DFT results

Formula	Space group	System	Theory	Calculated band gap [eV]	observed
ordered Rb₀.₅K₀.₅Cl	#123	(110) slab, 16.4 Å thick layer	HSE06@PBE	6.02	-
CaMg₂CdN₂I₂	#35	-	HSE06@PBE	1.86	-
MgBr2	-	sheet	r2SCAN meta-GGA	4.36	-
beta-ThCl₄	-	(110) slab, 11.9 Å thick layer	HSE03	5.09	-
B2 YAu	-	-	DFT-LDA	0.00	-
ordered Zn₀.₈Cd₀.₂S₀.₈Se₀.₂	#8	-	r2SCAN meta-GGA	2.11	-
AuLiGa	#216	(110) slab, 6.4 Å thick layer	r2SCAN meta-GGA	0.00	-
KBiO₃	#167	-	SCAN	0.15	KBiO3 (phase not stated): band gap 2.04 eV
InBNSb	#156	(112̄0) slab, 7.2 Å thick layer	rev-vdW-DF2	0.18	-
ordered Hf₀.₅Zr₀.₅O₂	#11	-	PBE0@PBE	6.97	-
rock-salt VC	Fm-3m	(001) surface, 12.3 Å film	DFT (PBEsol)	0.00	bulk VC (NaCl type, Fm-3m): band gap 0 eV (a metal, no gap)
HfSiO₄	#14	(001) slab, 7.5 Å thick layer	HSE06@PBE	4.93	bulk HfSiO4 (amorphous): band gap 6.0 eV
Ta₃Mo₃N₄	#99	(110) slab, 8.5 Å thick layer	r2SCAN+rVV10	0.00	-
Li₄GeS₃O	#36	-	HSE06@PBE	2.86	-
Ge₂N₂O	#36	(110) slab, 19.7 Å thick layer	RPBE	2.15	-
CoNiGeSi	#4	(100) slab, 9.1 Å thick layer	DFT (PBE)	0.00	-
Al2PAs	R3m	(11-20) surface, 5.9 Å film	HSE06 hybrid DFT	0.94	-
ordered Ga₀.₅Al₀.₅N	#156	(112̄0) slab, 9.5 Å thick layer	HSE06@PBE	3.48	-
IrAuIn₄	#166	-	DFT (PBE)	0.00	-
BiSbSe₃	#160	two-dimensional (2D) nanosheet, 2-layer stack	HSE06 hybrid DFT	0.69	-
Ga₂AlSb₃	#156	(112̄0) slab, 6.6 Å thick layer	r2SCAN meta-GGA	0.25	-
CdHg₂SeTe₂	#156	(112̄0) slab, 9.2 Å thick layer	HSE06 hybrid DFT	1.54	-
CsSnBr₃	#166	-	HSE06@PBE	1.05	-
GaTe	I4/mcm	-	optB86b-vdW	0.00	GaTe (layered, C2/m): band gap 1.8 eV (0 K)
PdNi₅	#10	(001) slab, 18.3 Å thick layer	r2SCAN meta-GGA	0.00	-
AlInGa₄P₄As₂	#8	-	r2SCAN meta-GGA	1.66	-
ScF₃	#221	-	r2SCAN0	10.02	-
InGaPAs	P3m1	(11-20) surface, 6.1 Å film	HSEsol	1.39	-
ordered Si₀.₅Ge₁.₅N₂O	#1	-	HSE06@PBE	4.81	-
ordered Mo₀.₇₅W₀.₂₅S₂	-	two-dimensional (2D) nanosheet	GFN1-xTB (tight binding)	1.46	-
Sc3In2N5	Immm	(010) surface, 9.2 Å film	DFT (PBE)	1.27	-
ordered Cd₀.₅Zn₀.₅AlGaO₄	#44	-	LAK	3.44	-